DFT results

## SnSSe-on-ZrS2 bilayer, AbC AbC stacked, with the SnSSe layer ordered S-Sn-Se upward, sites lettered from the bottom, anions in capitals, strained to a common lattice
rev-vdW-DF2 results
remark: not checked against measurements
electrostatic potential of the top vacuum region relative to the bottom one: 259.2 mV
wavenumber of the rigid-layer shear mode: 19.7 cm⁻¹
out-of-plane rigid-layer mode frequency: 35.6 cm⁻¹